First-principles data

bond scission in a free In(NH2)3 molecule to form In(NH2)2 and NH2 | ωB97M-V//ωB97X-D3(BJ) (remark: not checked against measurements) | bond dissociation energy at 0 K 3.08 eV
Au adatom at a close-packed Cu(100) step | transition-state theory on PBEsol with r2SCAN+rVV10's prefactor (remark: the same calculation in r2SCAN+rVV10 missed its lab check on barriers) | rate per path of hopping along the step's foot (25 °C) 4.4e+06 s⁻¹ | rate per path of hopping along the step's foot (100 °C) 6.2e+07 s⁻¹ | rate per path of hopping along the step's foot (250 °C) 1.2e+09 s⁻¹ | rate per path of hopping along the step's foot (400 °C) 6.6e+09 s⁻¹
surface step Al(C2H5)3F* + TiF3* → Al(C2H5)2F* + Ti(C2H5)F3* on the aluminum-terminated (110) face of Al3Ti | RPBE//rev-vdW-DF2 (remark: this method puts whole depositions too far uphill) | reaction energy (each species adsorbed separately) -0.48 eV
the reaction N2* → 2 N* on Mo/N-terminated β-Mo2N(001) | harmonic transition-state theory on rev-vdW-DF2 (remark: this method missed its lab check on barriers; the barrier may be too low, as DFT didn't follow the whole path) | log10 of the forward rate constant in s⁻¹ (200 °C) -2.0 | log10 of the forward rate constant in s⁻¹ (300 °C) 0.7 | log10 of the forward rate constant in s⁻¹ (400 °C) 2.6 | log10 of the backward rate constant in s⁻¹ (300 °C, per site at unit coverages) -10.5 | log10 of the reaction probability per collision from the gas (300 °C) -3.7
fluorinated α-Al2O3(0001) with 15.3×10¹⁴ bridging F/cm², after adsorbing 4.4×10¹⁴ HF/cm², reaction HF(g) → HF(surface, split or whole), 1.37 nm² supercell | RPBE//r2SCAN+rVV10 (remark: not checked against measurements; a rebuilt layer, which a real surface needn't reach) | mean reaction energy (from zero up to this coverage) -0.35 eV | mean reaction energy (from 2.9 per nm² up to this coverage) -0.37 eV
2H-WSe2 [P63/mmc], vacancy of W next to interstitial H, 2H polytype, at the measured lattice, charge -1, C2v symmetry, local vibrational mode: the highest of 3, an asymmetric W-H-W stretch | r2SCAN meta-GGA (remark: the ground state's spin is unsure; may depend on the cell's size and k-points; rough, as the stretch pulls hard on its neighbours) | harmonic wavenumber 1284 cm-1 | harmonic wavenumber (D in place of the defect's H) 910 cm-1
gaseous Co(allyl)(CO)⁻, doublet, anion of: (allyl)(carbonyl)cobalt | ωB97X-D3(BJ) | Hirshfeld charge on the Co atom -0.09 e | Hirshfeld charge on the allyl ligand -0.52 e | Hirshfeld charge on the carbonyl ligand -0.38 e | Hirshfeld spin population on the Co atom 1.26 | Hirshfeld spin population on the allyl ligand 0.00 | Hirshfeld spin population on the carbonyl ligand -0.26
YMgPd [P-62m], r2SCAN structure | r2SCAN with spin–orbit coupling | mean Fermi velocity 3.78 ×10⁵ m/s
exchange reaction NbBr5(g) + Al(CH3)3(g) → Nb(CH3)Br4(g) + Al(CH3)2Br(g) | PW6B95-D3(BJ)//ωB97X-D3(BJ) (remark: not checked against measurements; one step's saddle wasn't found in DFT) | transition-state enthalpy at 298 K (relative to the separated reactants, singlet path, step 2 of 2) -63.8 kJ/mol
clean In2O3(111) slab with the bixbyite structure, reaction InCl3(PEt3)2* + 3 H* (on O) → In vacancy holding 3 H + InCl3(PEt3)2(g) at a top In atom (originally bonded to 5 O), 1.78 nm² supercell | RPBE//r2SCAN+rVV10 (remark: not checked against measurements; a state may be metastable) | desorption energy of the etch product -0.34 eV
gaseous AlMe2, name: dimethylaluminium | ωB97X-D3(BJ) | Hirshfeld charge on the Al atom 0.39 e | Hirshfeld charge on each methyl ligand -0.19 e | Hirshfeld spin population on the Al atom 0.78 | Hirshfeld spin population on each methyl ligand 0.11
a free-standing (11-20) film of 10 cation layers cut from wurtzite (P63mc) GaN, with 1 HF taken up on each face per 29 Å² cell | PBEsol on r2SCAN+rVV10 geometries (remark: not checked against measurements; sensitive to the arrangement of H) | magnitude of the difference between its faces' vacuum levels 0.00 eV